Simulation summary

NbSiC2 in P63mc by DFT (LDA) -> lattice constant a 3.163 Å, lattice constant c 11.01 Å, density 5.051 g/cm³, mean distance to the nearest neighbour 1.941 Å, shortest distance between two atoms 1.904 Å
cubic K2NbO6Sb in Fm-3m, #225 by GW (G₀W₀@PBE) -> calculated band gap 3.51 eV